First-principles data

Al3InGa2As2P4 (C2) by PET-OMAD-S (machine-learned potential) => speed of sound (longitudinal, polycrystalline) 5.666 km/s, S-wave velocity of the polycrystalline material 3.127 km/s, elastic-constant Debye temperature T<sub>D</sub> 370.8 K
CrFeCoGe (No. 216) by PET-OMat-S (machine-learned potential) => speed of sound (longitudinal, polycrystalline) 5.170 km/s, S-wave velocity of the polycrystalline material 2.691 km/s, elastic-constant Debye temperature T<sub>D</sub> 390.9 K
MgZn3Se3Te (Cm) by PBEsol => speed of sound (longitudinal, polycrystalline) 4.121 km/s, S-wave velocity of the polycrystalline material 2.099 km/s, elastic-constant Debye temperature T<sub>D</sub> 240.5 K
ordered SnSe<sub>1.5</sub>S<sub>0.5</sub> (No. 5) by PBEsol => speed of sound (longitudinal, polycrystalline) 2.230 km/s, S-wave velocity of the polycrystalline material 1.271 km/s, elastic-constant Debye temperature T<sub>D</sub> 136.0 K